DFT results

r²SCAN gives Nb2N3 [Pnma] a ratio of the second-greatest to the greatest of the three principal plasma energies of 0.65, a share of sunlight that a flat surface absorbs of 61 %, a transmittance of daylight through a film 10 nm thick of 35 %, a plasmonic quality −ε1/ε2 at 633 nm of 0.00, a reflectance at 633 nm of 38 % and a contrast of the reflectance between polarisations at 633 nm of 2 points.
r²SCAN gives Li₃Mg₂Si₅ [P4/mmm, #123] a ratio of the second-greatest to the greatest of the three principal plasma energies of 1, a share of sunlight that a flat surface absorbs of 29 %, a transmittance of daylight through a film 10 nm thick of 22 %, a plasmonic quality −ε1/ε2 at 250 nm of 0.85, a reflectance at 250 nm of 70 % and a contrast of the reflectance between polarisations at 250 nm of 20 points.
r²SCAN gives Li₂AuSn₂ [I4₁/amd, #141] a ratio of the second-greatest to the greatest of the three principal plasma energies of 1, a share of sunlight that a flat surface absorbs of 24 %, a transmittance of daylight through a film 10 nm thick of 23 %, a plasmonic quality −ε1/ε2 at 633 nm of 0.74, a reflectance at 633 nm of 68 % and a contrast of the reflectance between polarisations at 633 nm of 0 points.
r²SCAN predicts that ZrTaC₂ [R3̄m, #166] has a ratio of the second-greatest to the greatest of the three principal plasma energies of 0.93, a share of sunlight that a flat surface absorbs of 45 %, a transmittance of daylight through a film 10 nm thick of 57 %, a plasmonic quality −ε1/ε2 at 633 nm of 0.00, a reflectance at 633 nm of 27 % and a contrast of the reflectance between polarisations at 633 nm of 1 points.
r²SCAN predicts that Lu₂Sc₄SiS₅ [Cmcm, #63] has a ratio of the second-greatest to the greatest of the three principal plasma energies of 1, a share of sunlight that a flat surface absorbs of 53 %, a transmittance of daylight through a film 200 nm thick of 0.00 %, a plasmonic quality −ε1/ε2 at 555 nm of 0.00, a reflectance at 555 nm of 34 % and a contrast of the reflectance between polarisations at 555 nm of 4 points.
r²SCAN gives Ti2Ta3Ge3 [P63/mcm] a ratio of the second-greatest to the greatest of the three principal plasma energies of 0.47, a share of sunlight that a flat surface absorbs of 47 %, a transmittance of daylight through a film 10 nm thick of 19 %, a plasmonic quality −ε1/ε2 at 532 nm of 0.00, a reflectance at 532 nm of 55 % and a contrast of the reflectance between polarisations at 532 nm of 8 points.
r²SCAN predicts that Mg₅PdSi [P4/mmm, #123] has a ratio of the second-greatest to the greatest of the three principal plasma energies of 1, a share of sunlight that a flat surface absorbs of 41 %, a transmittance of daylight through a film 10 nm thick of 23 %, a plasmonic quality −ε1/ε2 at 300 nm of 0.80, a reflectance at 300 nm of 60 % and a contrast of the reflectance between polarisations at 300 nm of 2 points.
r²SCAN gives lithiated spinel LiTiO₂ a ratio of the second-greatest to the greatest of the three principal plasma energies of 1, a share of sunlight that a flat surface absorbs of 60 %, a transmittance of daylight through a film 10 nm thick of 95 %, a plasmonic quality −ε1/ε2 at 633 nm of 1.16, a reflectance at 633 nm of 51 % and a redness a* less yellowness b* of 17.
r²SCAN gives SnMoO2 [C2/m] a ratio of the second-greatest to the greatest of the three principal plasma energies of 1, a share of sunlight that a flat surface absorbs of 42 %, a transmittance of daylight through a film 10 nm thick of 51 %, a plasmonic quality −ε1/ε2 at 633 nm of 0.74, a reflectance at 633 nm of 57 % and a contrast of the reflectance between polarisations at 633 nm of 51 points.
r²SCAN predicts that TaS₃ [P1̄, #2] (remark: only rough, in a semimetal) has a ratio of the second-greatest to the greatest of the three principal plasma energies of 0.62.
r²SCAN gives LaCu₂Sn₂ [P4/nmm, #129] a ratio of the second-greatest to the greatest of the three principal plasma energies of 1, a share of sunlight that a flat surface absorbs of 42 %, a transmittance of daylight through a film 200 nm thick of 0.00 %, a plasmonic quality −ε1/ε2 at 555 nm of 0.02, a reflectance at 555 nm of 52 % and a contrast of the reflectance between polarisations at 555 nm of 7 points.
r²SCAN predicts that Cu₉Al₃Ge [P4̄3m, #215] has a ratio of the second-greatest to the greatest of the three principal plasma energies of 1, a share of sunlight that a flat surface absorbs of 30 %, a transmittance of daylight through a film 10 nm thick of 21 %, a plasmonic quality −ε1/ε2 at 633 nm of 0.54, a reflectance at 633 nm of 67 % and a contrast of the reflectance between polarisations at 633 nm of 0 points.